[PBEsol] Nb₅Ge (Cmmm, No. 65): bulk modulus K = 183 GPa
[vdW-DF2] Sr3PtPd8 (C2/m), neutral Sr interstitial, 36-atom cell, from the pure elements (remark: doubtful: it includes the strain energy of another functional's geometry): energy of formation = 3.50 eV